DFT results

Crystal & Case & Theory & Remark & Result \\
\hline
otherwise uncovered silicon (001) surface with 2×1 periodicity & reaction CH(CH3)2* → H* + C3H6(g) (β-hydride elimination; the group's β H atom goes to a surface Si atom that is two bonds from its site) at the two atoms of one dimer (Si-CH(CH3)2 and Si-H), 2.36 nm² simulation cell & transition-state theory on RPBE//r²SCAN+rVV10 & not checked against measurements; a state with two lone dangling bonds may have a lower, spin-polarized form & log10(k/s⁻¹) at 400 °C 1.1; log10(k/s⁻¹) at 600 °C 3.9; log10(k/s⁻¹) at 800 °C 5.7; log10(k/s⁻¹) at 1000 °C 6.9 \\
Si$_{0.5}$Ge$_{0.5}$(001)-(2×1) at the Si in-plane lattice parameter (ε = −2.0%), otherwise clean & reaction SiH2Cl* → SiHCl* + H* (decomposition of an adsorbed fragment; the group's H moves to a surface Si atom that is two bonds from its site, and its Si atom bonds to a surface Ge atom that is two bonds from its site) at the two atoms of one dimer (Si-SiH2Cl and Si-Cl), 2.36 nm² simulation cell & transition-state theory on HSE06-D3(BJ)//r²SCAN+rVV10 & r2SCAN+rVV10 missed its lab check on barriers; a state with two lone dangling bonds may have a lower, spin-polarized form; one random arrangement of the alloy; the saddle may be that of another motion & log10(k/s⁻¹) at 400 °C 6.2; log10(k/s⁻¹) at 600 °C 7.6; log10(k/s⁻¹) at 800 °C 8.5; log10(k/s⁻¹) at 1000 °C 9.1 \\
α-quartz SiO2(10-10) with 7.6 vicinal silanols per nm² & etch step (*O)3Si(OH) + HF(g) + HF(g) → (*O)3SiF + HF(g) + H2O(g) (HF replacing OH, with a second HF as the proton's relay), lateral cell size: 1.31 nm² & transition-state theory on HSE06-D3(BJ)//r²SCAN+rVV10 with a ωB97M-V cluster correction & r2SCAN+rVV10 missed its lab check on barriers; the products lie above the transition state & log10(k/s⁻¹) for barrier crossing from the adsorbed state at 25 °C -5.6; log10(k/s⁻¹) for barrier crossing from the adsorbed state at 250 °C 1.9; log10(k/s⁻¹) for barrier crossing from the adsorbed state at 600 °C 5.9 \\